one Y atom on free-standing monolayer 1H-MoS2 with one Mo vacancy, where it lands; r2SCAN+rVV10 (remark: this method missed its lab check); distance from the sheet's mid-plane: 2.80 Å
AlN (aluminium nitride), $\mathrm{P_{i}}$ center, charge -1, no free-carrier scattering, averaged over directions; HSE06 (partly with r2SCAN force constants) + T-matrix and Boltzmann transport (remark: the same calculation in r2SCAN missed its lab check on dopants that give free carriers; the defect's scattering is probably a little low; rough, as it's largely extrapolated to long waves); lattice thermal conductivity at 300 K (1e21 defects/cm³): 25.7 W/(m K)
gas-phase dissociation pyrrolidine⁺ → C4H8N (SMILES [CH]1CCCN1) + H⁺; ωB97M-V//ωB97X-D3(BJ) (remark: not checked against measurements); dissociation energy at 0 K: 9.37 eV
aqueous half-reaction [RuO2(H2O)4]²⁺ + 2 H⁺ + 2 e⁻ ⇌ [RuO(H2O)5]²⁺; ωB97M-V/SMD//B3LYP-D4 with no outer waters (remark: this method missed its lab check; the method's mean absolute error on like measurements is 0.49 V); standard reduction potential vs SHE: 1.72 V
dried amorphous SiO2, with strained, exposed Si and 1.4 free OH per nm², O atom (bonded to Ru, and to Si of the surface) of intact adsorbed RuO4, coverage 0.69 per nm²; PBEsol ΔSCF on r2SCAN+rVV10 geometries (remark: not checked against measurements; one small patch, and a learned potential made the glass; the surface is metastable, as it has a lower form; less sure, as electrons probably drifted into a level that the hole pulls down); core-level O 1s binding-energy shift (relative to O bonded to Ru in gaseous RuO4): -0.88 eV
Fe(CN)$_4$(H$_2$O)$_2$²⁻ (aq), octahedral, singlet, ligand bound by 4 C; ligand, in any protonation state: cyanide; ωB97M-V/SMD//B3LYP-D4 with no outer waters (remark: a species may have a lower form); intrinsic atomic orbital charge on Fe: 0.75 e; mean intrinsic atomic orbital charge per CN ligand: -0.75 e; mean intrinsic atomic orbital charge per water ligand: 0.12 e; intrinsic atomic orbital charge on the most positive H: 0.426 e
gas-phase ion-pair formation e⁻ + InMe2(AsH3) → InMe2⁻ + AsH3⁺ + e⁻; r2SCAN-D4//ωB97X-D3(BJ) (remark: not checked against measurements); thermochemical threshold energy at 0 K: 8.76 eV
Te_Se in free-standing monolayer 1T-SnSe$_2$; r2SCAN+rVV10+SOC (remark: such values missed their lab check); transition level above valence band (+2/0): -0.26 eV; transition level below conduction band (+2/0): 1.34 eV; transition level relative to the vacuum level (+2/0): -6.56 eV
hydroxylated ($\bar{1}$11) face of monoclinic-phase HfO$_2$ with singly coordinated OH at 2.3 nm⁻² and bridging OH at 2.3 nm⁻², band of the antisymmetric W-F stretch of F bonded to W (one mode per cell) at the reacting site after the step O-H* + WF6 → O-WF5* + HF, 1.3 nm² cell; r2SCAN+rVV10 (remark: such values missed their lab check in r2SCAN+rVV10; the product may have lower forms); harmonic wavenumber: 654 cm-1; harmonic wavenumber with D in place of H: 653 cm-1
gaseous MoCl2(CO), name: carbonyldichloromolybdenum; ωB97X-D3(BJ) (remark: a ground state's spin is unsure); Hirshfeld charge on the Mo atom: 0.52 e; Hirshfeld charge on each Cl atom: -0.28 e; Hirshfeld charge on the carbonyl ligand: 0.04 e; Hirshfeld spin population on the Mo atom: 3.21; Hirshfeld spin population on each Cl atom: 0.17; Hirshfeld spin population on the carbonyl ligand: 0.43
gas-phase reaction Cu(hfac)(PF3) → Cu(hfac) + PF3, hfac: hexafluoroacetylacetonato; ωB97M-V//PBE0-D3(BJ) (remark: this method missed its lab check); bond dissociation enthalpy at 298 K: 129.1 kJ/mol; Gibbs energy of reaction at 298 K and 1 bar: 83 kJ/mol; Gibbs energy of reaction at 500 K and 1 bar: 48 kJ/mol; Gibbs energy of reaction at 700 K and 1 bar: 15 kJ/mol
O interstitial near the amorphous HfO$_2$/amorphous InGaZn$_4$O$_7$ interface, 3.1 Å into the amorphous InGaZn4O7 from interface 1, bonded to 1 Ga + 1 In + 2 Zn at charge 0, bonded to 1 Ga + 1 In + 2 Zn at charge -2; r2SCAN (remark: one site in one model; the glass itself may hold the carrier; includes a wider rearrangement of the stack; the same calculation in HSE06 missed its lab check); transition level above valence band of amorphous InGaZn4O7 (0/-2): 0.94 eV
amorphous form of InGaZnO$_4$, O atom (of a hydroxyl; neighbours Ga at 1.89 Å (which has 4 O), Zn at 2.14 Å (4 O), Zn at 2.43 Å (4 O); H at 0.980 Å; 0.98 Å from the defect) at interstitial H (charge -1; as a hydroxyl; nearest metals Ga at 2.3 Å, Ga at 2.4 Å, Ga at 2.7 Å, Zn at 2.7 Å and Zn at 2.7 Å); r2SCAN (remark: such values missed their lab check; a learned potential made the glass; the structure isn't a minimum in HSE06; it may ionize in a larger cell; metals trap two of the electrons, and in HSE06 such forms are almost never as stable as charge +1; includes a lasting rearrangement of the glass); quadrupole coupling C_Q of ¹⁷O: -5.46 MHz; field-gradient asymmetry η: 0.67
Si(100) 2×1 with both atoms of every dimer bearing one H, etch step (*Si)2(*SiH)SiF + HF(g) + HF(g) → (*Si)(*SiH)SiF2 + *SiH + HF(g) (HF breaking the Si-Si back bond, with a second HF as the proton's relay), 1.18 nm² cell; transition-state theory on ωB97M-V//r2SCAN+rVV10 with a CCSD(T) cluster correction (remark: r2SCAN+rVV10 missed its lab check on barriers); log10 of the rate constant of crossing the barrier in s⁻¹ (from the adsorbed state, 25 °C): -13.3; log10 of the rate constant of crossing the barrier in s⁻¹ (from the adsorbed state, 250 °C): -2.4; log10 of the rate constant of crossing the barrier in s⁻¹ (from the adsorbed state, 600 °C): 3.4
dysprosium-doped ZrO$_2$ in the polar Pca2_1 phase, Dy on 6.25% of cation sites with compensating V_O on 1.56% of O sites, stress-free, one quasi-random Zr30Dy2O63 cell; r2SCAN+rVV10; effective coordination number of Dy: 6.4; mean bond length of Dy: 2.273 Å; effective coordination number of Zr: 6.6; mean bond length of Zr: 2.144 Å; effective coordination number of O: 3.4; mean bond length of O: 2.148 Å
rutile TiO2, (111) film strained 25% of the way to the lattice of RuO2, space group Imma; PBEsol (remark: not checked against measurements); lowest zone-center optical phonon (24-atom cell, no LO-TO splitting): 18 cm-1; highest zone-center optical phonon (24-atom cell, no LO-TO splitting): 801 cm-1